BeSe(110) covered by V<sub>2</sub>GaC(0001) / r2SCAN+rVV10 with HSE06 band edges (remark: this method failed a lab check: a barrier's change between two metals on one substrate) / n-type barrier height 1.02 eV / p-type barrier height 2.31 eV
HfS<sub>3</sub>(001) covered by Ag(110) / r2SCAN+rVV10 with HSE06 band edges (remark: this method failed a lab check: a barrier's change between two metals on one substrate) / n-type barrier height 0.199 eV / p-type barrier height 1.74 eV